crystal	symmetry	system	theory	remark	result
rhombohedral AlF$_3$	-	Cl interstitial ($\mathrm{Cl_{i}}$)	DD-RSH-CAM	the guest may have taken a host atom's site	distance from the Cl atom to its nearest neighbour, F (charge +3) 1.54 Å; distance from the Cl atom to its nearest neighbour, Al (charge -1) 2.17 Å
gas-phase reaction WCl5 + HOSiH2OSiH2OH → W(OSiH2OSiH2OH)Cl4 + HCl	-	second reactant: a molecular model of a pair of neighbouring silanols; surface modeled: silica	transition-state theory with Eckart tunneling on r2SCAN-D4//ωB97X-D3(BJ)	not checked against measurements; a proton relay through the neighboring OH wasn't searched, and can be far lower; overstated, as the saddle lies below the reactants; strong spin-orbit coupling is left out	log10 of the rate constant in cm³ molecule⁻¹ s⁻¹ (100 °C, high-pressure limit) -13.1; log10 of the rate constant in cm³ molecule⁻¹ s⁻¹ (200 °C, high-pressure limit) -13.7; log10 of the rate constant in cm³ molecule⁻¹ s⁻¹ (300 °C, high-pressure limit) -14.1; log10 of the rate constant in cm³ molecule⁻¹ s⁻¹ (400 °C, high-pressure limit) -14.3
AlMe3 adsorbed on hydroxylated bixbyite In2O3(111), with 3.4 bridging OH per nm²	-	intact molecule, surface coverage 0.56 nm^-2	r2SCAN+rVV10	not checked against measurements; counts from the monomer, though the vapour can be largely dimers; at best metastable, as a reacted form is lower in r2SCAN+rVV10	adsorption energy (negative if bound) -2.19 eV
a regular Zn-O bond near the interface of amorphous HfO2 on amorphous In3GaZn2O8	-	0.9 Å into the amorphous HfO2 from interface 1, total charge 0, reaction: Zn-O + H2 → Zn-H + H-O	r2SCAN+rVV10	one path at one site in one model; the bonds that change differ from those named; not checked against measurements	energy of the initial state relative to the neutral site alone and H2 in the gas 0.18 eV; energy of the transition state relative to the neutral site alone and H2 in the gas 1.23 eV; energy of the final state relative to the neutral site alone and H2 in the gas 0.38 eV
NiAl	No. 221	free-standing [110] nanowire (d = 0.47 nm), periodic Al$_3$Ni$_3$ cell of 6 atoms, current parallel to the wire, at 300 K	RPBE on rescaled r2SCAN geometries	not checked against measurements; functionals differ widely on its moments; its moments gain little, and may vanish with more k-points	ballistic conductance 3.79 G₀; ballistic conductance per cross-sectional area 1.63 ×10¹⁵ S/m²; ratio to the bulk's ballistic conductance per area 1.63; ratio to the bulk's conductivity (at the same constant relaxation time) 1.54
β-Si$_3$N$_4$(0001) with OH at 6.0 × 10¹⁴ cm⁻² and NH at 6.0 × 10¹⁴ cm⁻²	-	ordered monolayer of the aminosilane C6H17NSi (O-H* + R-SiMe2(NMe2) → O-SiMe2R* + HNMe2, R = ethyl), molecules packed at 2 per nm², 1 to a cell	rev-vdW-DF2	this kind of calculation missed its lab check	monolayer thickness (from the uncoated surface's top atom to the molecules', not counting H) 3.5 Å
the reaction HCOOH* → CHOH* + O* on Ru(0001) precovered with 1.9 (EtCp) per nm²	-	1.59 nm² cell	rev-vdW-DF2	this method missed its lab check on clean surfaces' barriers	activation barrier from the adsorbed reactant 0.71 eV
the aqueous cleavage of the Si-F bond of Si(OH)3-F by water (helped by NH3)	-	3 further explicit waters, etchant at 1 mol/L, associative path	B3LYP-D4/C-PCM	this method missed its lab check	Gibbs energy rise at 25 °C (between the two points that set ωB97M-V's barrier) 38.3 kJ/mol
wurtzite AlN	P63mc	interstitial Cr	HSE06	-	distance from the Cr atom to its nearest neighbour, N (charge +3) 1.94 Å; distance from the Cr atom to its nearest neighbour, N (charge +2) 2.04 Å; distance from the Cr atom to its nearest neighbour, N (charge +1) 2.11 Å; distance from the Cr atom to its nearest neighbour, N (charge 0) 2.14 Å
model native oxide of Mo: a-MoO$_3$, 4.1 OH nm⁻²	-	reaction O-H* + Hf(OtBu)4 → O-Hf(OtBu)3* + tBuOH (Hf(OtBu)4 = tetrakis(tert-butoxo)hafnium), slab cell with a surface area of 1.46 nm²	r2SCAN+rVV10	not checked against measurements; one patch of a glass that a learned potential made	reaction energy (from the separated reactants to the adsorbed products) -1.95 eV
CH$_3$N(CH)CH$_3$(ads) on CoAl(110) with Al/Co termination	-	-	RPBE//rev-vdW-DF2	the same calculation in rev-vdW-DF2 missed its lab check; some starts fell apart, so it may be short-lived	formation energy (against CH4(g), NH3(g) and H2(g)) 3.90 eV
quartz (SiO$_2$)	No. 154	substitutional Au impurity at the Si site ($\mathrm{Au_{Si}}$), net charge -3 e	r2SCAN	such values missed their lab check; the frozen core may make Si's shifts 10 to 20% too large	initial-state Si 2p binding-energy shift from the perfect crystal (one atom 2.6 Å from the defect's centre) -3.10 eV; initial-state Si 2p binding-energy shift from the perfect crystal (one atom 3.0 Å from the defect's centre) -3.13 eV; initial-state Si 2p binding-energy shift from the perfect crystal (one atom 3.3 Å from the defect's centre) -3.57 eV; initial-state Si 2p binding-energy shift from the perfect crystal (one atom 3.7 Å from the defect's centre, the lower in value of 2 sorts there) -3.76 eV; initial-state Si 2p binding-energy shift from the perfect crystal (one atom 3.7 Å from the defect's centre, the higher in value of 2 sorts there) -2.06 eV; initial-state Si 2p binding-energy shift from the perfect crystal (one atom 3.8 Å from the defect's centre) -1.88 eV
3-hexyne adsorbed on amorphous Si2N2O with 1.7 NH2, 3.4 OH and 3.4 NH per nm²	-	intact molecule, surface coverage 0.85 nm^-2	RPBE-D3//r2SCAN+rVV10	not checked against measurements; one small patch, and a learned potential made the glass; the surface is metastable, as it has a lower form	adsorption energy (negative if bound) -0.74 eV
the first transition state in the aqueous cleavage of the Si-O bond of SiH3-OSiH3 (a cluster model of hydrogen silsesquioxane) by HF	-	3 further explicit waters, etchant at 1 mol/L, associative path; at this point: Si-F forms and 2 H transfers	ωB97M-V/SMD//B3LYP-D4	-	Si-O Wiberg bond order (bond to the leaving group) 0.51; intrinsic atomic orbital charge on the central Si 1.02 e; intrinsic atomic orbital charge on the leaving O -1.03 e; Si-F Wiberg bond order (forming bond) 0.34
Ge(111), with one H on each top Ge atom	-	etch step F2(g) → F (on the site's neighbour Ge and a further Ge) + F (on the site's own Ge), with the surface's Ge-Ge parted (the first reaction of F2 near the Ge-Ge back bond of (*Ge)3GeF), 1.25 nm² cell	r2SCAN+rVV10	its k-points omit Γ, so the gap may be too wide	highest occupied level of the slab (before the step, relative to vacuum) -4.99 eV; lowest unoccupied level of the slab (before the step, relative to vacuum) -3.51 eV
monoclinic HfO$_2$	No. 14	complex of a substitutional Mg impurity at the Hf site and the H interstitial ($\mathrm{Mg_{Hf}}$–$\mathrm{H_{i}}$), charge 0, spin 1/2, about C1 symmetry, nucleus: Mg with 6 O at 2.04 to 2.31 Å and 1 H at 2.09 Å, part of the defect, 2.56 Å from the atom with the most spin	HSE06	this charge is never the stable one; the isotropic part lacks core polarization	isotropic ²⁵Mg hyperfine coupling a 1.95 MHz; axial ²⁵Mg hyperfine coupling b (A∥ = a + 2b) -0.25 MHz
amorphous InGaZnO4 (cooled at 3 K/ps)	-	O atom (bonded to 3 In and 1 Zn; 3.45 Å from the defect) at interstitial H (charge +1; as a hydroxyl; nearest metals Zn at 2.4 Å, Zn at 2.5 Å, In at 2.6 Å, Ga at 2.9 Å and In at 3.0 Å)	HSE06 on r2SCAN geometries	such values missed their lab check; a learned potential made the glass; includes a lasting rearrangement of the glass	quadrupole coupling C_Q of ¹⁷O 3.41 MHz
C_O near the a-Al$_2$O$_3$/a-InGaZnO$_4$ interface	-	depth in a-InGaZnO$_4$ = 1.2 Å, relative to interface 1	r2SCAN	one site in one model; one charge is only metastable; the glass itself may hold the carrier; includes a wider rearrangement of the stack; the same calculation in HSE06 missed its lab check	transition level above valence band of amorphous InGaZnO4 (+4/0) 2.12 eV; transition level above valence band of amorphous InGaZnO4 (+3/+2) 1.68 eV; transition level above valence band of amorphous InGaZnO4 (+2/+1) 1.71 eV; transition level above valence band of amorphous InGaZnO4 (+1/0) 1.92 eV
Ti single atom + V_S(top) in free-standing 1T-PtS$_2$ monolayer	-	adsorbed state for incidence from below	r2SCAN+rVV10	this method missed its lab check	height above the sheet's mid-plane -2.18 Å
gas-phase dissociative ionization e⁻ + CuCl(vtms) → CuCl⁺ + SiMe3(vinyl) + 2 e⁻	-	vtms: vinyltrimethylsilane	B2GP-PLYP-D3(BJ)//ωB97X-D3(BJ)	not checked against measurements	thermochemical threshold energy at 0 K 12.08 eV
SiO$_2$/Si(001) (model 2)	-	Si atom (bonded to 3 Si at 2.27 to 2.30 Å; 0.0 Å from the defect's centre; 1.3 Å into the Si from the interface) at a Si dangling bond (backed by three Si, a centre of the Pb family) (charge 0; spin moment 1 μB; 1.3 Å into the Si from the interface) in a stack	HSE06	one small model of the interface	intrinsic-atomic-orbital (IAO) charge of Si (ground state) -0.11 e
2H-WSe2	P63/mmc	P on W's site	HSE06	-	distance from the P atom to its nearest neighbour, Se (charge 0) 2.36 Å; displacement of the P atom from the lattice site (charge 0) 0.81 Å; distance from the P atom to its nearest neighbour, Se (charge -1) 2.37 Å; displacement of the P atom from the lattice site (charge -1) 0.81 Å
amorphous In-Ga-Zn oxide (In:Ga:Zn = 1:3:2)	-	O atom (bonded to 2 Ga and 2 Zn; 2.99 Å from the defect) at an O vacancy holding one H (charge -1; as H on metal; the missing O was bonded to 1 In, 1 Ga and 1 Zn; nearest metals Zn at 1.5 Å, Ga at 1.6 Å, In at 2.4 Å, Ga at 3.1 Å and Zn at 3.3 Å)	r2SCAN	not checked against measurements; a learned potential made the glass; the structure isn't a minimum in HSE06; metals trap two of the electrons, and in HSE06 such forms are almost never as stable as charge +1; without the cell's charged background, about 0.2 eV higher per unit of positive charge; with the core hole its sign may differ	initial-state O 1s binding-energy shift (relative to its element's mean in the defect-free film) 0.42 eV; initial-state O 1s binding-energy shift (relative to the same atom without the defect) -0.18 eV
manganese cluster (n = 5) on a monolayer MoS$_2$ support	-	lowest-energy 3D or upright configuration	r2SCAN+rVV10	-	shortest Mn-Mn distance within the cluster 2.57 Å; shortest distance to a surface S atom 2.31 Å; net Bader charge on the cluster 2.13 e; net Hirshfeld spin moment on the cluster 3.3 μB; adhesion energy against the free cluster frozen in this shape (positive if bound) 3.65 eV